Calculated properties

PBEsol+DMFT gives Sr3HfMn2O9 [P-3m1] a largest screened d-shell local moment in the paramagnetic phase of 2.931 μB and an instantaneous d-shell moment (maximum over sites) of 3.136 μB.